Simulation summary

- KIrCl2F4 in P42/mcm: r²SCAN largest atomic moment 0.85 μB, magnetisation 0.00 T, lead of parallel spins over the best other order -17 meV per magnetic atom
- MnNi6O8 in Cm, monoclinic: r2SCAN+U largest atomic moment 2.65 μB, magnetisation 0.24 T, lead of parallel spins over the best other order -70 meV per magnetic atom
- LuNi5 in P6/mmm: r²SCAN largest atomic moment 0.52 μB, magnetisation 0.29 T, size of the spin polarisation at Fermi level 52 %, lead of parallel spins over the best other order 26 meV per magnetic atom
- SnMnZr in P-62m, hexagonal: r²SCAN largest atomic moment 3.77 μB, magnetisation 0.56 T, size of the spin polarisation at Fermi level 7 %, lead of parallel spins over the best other order 56 meV per magnetic atom
- U4FeSi3 in I4/mcm: r²SCAN largest atomic moment 2.63 μB, magnetisation 0.00 T, size of the spin polarisation at Fermi level 0.0 %, lead of parallel spins over the best other order -16 meV per magnetic atom
- CuVO3 in Im-3: r²SCAN largest atomic moment 0.53 μB, magnetisation 0.00 T, size of the spin polarisation at Fermi level 100 %
- CuNi5Co in Cm, monoclinic: r²SCAN largest atomic moment 2.05 μB, magnetisation 0.84 T, size of the spin polarisation at Fermi level 71 %, lead of parallel spins over the best other order 27 meV per magnetic atom
- CuMg(OH)4 in Pm: r2SCAN+D3 largest atomic moment 0.70 μB, magnetisation 0.00 T, lead of parallel spins over the best other order -3 meV per magnetic atom